Formula; Space group; System; Functional; Remark; Result
reaction H2* → 2 H* on Ni-terminated δ-Ni2Si(100) (axes b < a < c) precovered with 5.7 SiCl per nm²; -; 1.05 nm² cell; RPBE//rev-vdW-DF2; -; "activation barrier from the adsorbed reactant 0.24 eV; reverse activation barrier from the separately adsorbed products 0.31 eV; energy of the transition state relative to the gas-phase reactant 0.18 eV; energy of the transition state less that on the clean surface, both relative to the gas 0.08 eV"
the reaction CH3CHCHC* → CH2CHCHC* + H* on Al-terminated Ni2Al3(10-11); -; -; harmonic transition-state theory on rev-vdW-DF2; this method missed its lab check on barriers; "log10 of the forward rate constant in s⁻¹ (200 °C) 2.3; log10 of the forward rate constant in s⁻¹ (300 °C) 4.0; log10 of the forward rate constant in s⁻¹ (400 °C) 5.2; log10 of the backward rate constant in s⁻¹ (300 °C, per site at unit coverages) 0.8"
the reaction NH2NH* → NH2* + NH* on Pt(111); -; -; r2SCAN+rVV10//rev-vdW-DF2; not checked against measurements; reaction energy (each species adsorbed separately) -0.89 eV
tetragonal rutile SnO₂; -; substitutional rhodium on the tin site, charge +1, spin 1, about D2h symmetry, nucleus: O with 1 Rh at 1.95 Å and 2 Sn at 2.14 Å, 1.95 Å from the atom with the most spin, mean of 2 alike; HSE06; -; "isotropic ¹⁷O hyperfine coupling a -5.09 MHz; axial ¹⁷O hyperfine coupling b (A∥ = a + 2b) -9.06 MHz; net spin on the atom (in its Voronoi cell) 0.142 electrons; net s spin on the atom (in its PAW sphere) 0.002 electrons; net p spin on the atom (in its PAW sphere) 0.113 electrons"
ordered Ga₀.₈₇₅Al₀.₁₂₅As; F4̄3m; hydrogen interstitial, an ordered alloy, with the pure elements as reservoirs; rev-vdW-DF2 with HSE06 band edges; "a lower state may be missing; not checked against measurements"; "formation energy with Fermi level in mid gap 1.35 eV; most stable charge with Fermi level in mid gap -1 e"
ZrSi2; Cmcm; B migration by the interstitial mechanism, at rest B takes a site of Si and pushes that atom out, in the fastest direction, along [100], under 1 bar each of B2H6 and H2, as if the solution stayed dilute and no compound formed; RPBE + harmonic transition-state theory on rescaled r2SCAN geometries and vibrations; "not checked against measurements; one saddle of the network is mostly a move of host atoms, with an assumed prefactor; an unconverged hop may be higher"; "log10 of the permeability in atoms/(m s) (100 °C) -16.8; log10 of the permeability in atoms/(m s) (400 °C) 3.0; log10 of the permeability in atoms/(m s) (800 °C) 12.6"
Rh cluster of 5 atoms on β-Si₃N₄(101̄0) carrying 4.5 NH₂/nm² and 4.5 NH/nm²; -; lowest flat-lying form; r2SCAN+rVV10; may include a change of the surface itself; "net Hirshfeld spin moment on the cluster 0.8 μB; adhesion energy against the free cluster frozen in this shape (positive if bound) 3.93 eV"
Ir; Fm3̄m; Cl adatom on the (111) surface, unreconstructed, with the B step (close-packed, with a triangular microfacet), on the vicinal (332) surface with terraces 12.5 Å wide, one Cl per 8.1 Å of step, with Cl at the step, in an hcp hollow, bonded to 1 Ir of the step's edge and 2 Ir of the terrace; GGA-PBEsol; "not checked against measurements; on a coarse k-mesh; may be a saddle"; energy above its best site at the step 0.61 eV